[r2SCAN+rVV10] rhombohedral Tl2BaTe2 (space group R-3m, #166): LTC in the direction of easiest heat flow at 300 K from the phonon Boltzmann equation at the r2SCAN level = 1.21 W/mK
[DFT (r2SCAN)] chalcopyrite cadmium silicon phosphide: LTC in the direction of easiest heat flow at 300 K from the phonon Boltzmann equation at the r2SCAN level = 13.22 W/mK
[DFT (r2SCAN)] CaBe2N2 (space group I4/mcm): LTC in the direction of easiest heat flow at 300 K from the phonon Boltzmann equation at the r2SCAN level = 19.32 W/mK
[DFT (r2SCAN)] orthorhombic BeGeN2 (space group Pna2_1, #33): LTC in the direction of easiest heat flow at 300 K from the phonon Boltzmann equation at the r2SCAN level = 68.83 W/mK
[DFT (r2SCAN)] Y6WO12 (space group R-3): LTC in the direction of easiest heat flow at 300 K from the phonon Boltzmann equation at the r2SCAN level = 5.41 W/mK
[DFT (r2SCAN)] rhombohedral CdAlSbTe (space group R3m, #160): LTC in the direction of easiest heat flow at 300 K from the phonon Boltzmann equation at the r2SCAN level = 9.83 W/mK
[r2SCAN+rVV10] monoclinic AgMgGaTe3 (space group Cm, #8): LTC in the direction of easiest heat flow at 300 K from the phonon Boltzmann equation at the r2SCAN level = 2.52 W/mK
[DFT (r2SCAN)] double perovskite Ba2CaTeO6: LTC in the direction of easiest heat flow at 300 K from the phonon Boltzmann equation at the r2SCAN level = 3.29 W/mK, r2SCAN isotope effect P = (κ_pure − κ_nat)/κ_nat on the lattice thermal conductivity at 300 K = 0.87 %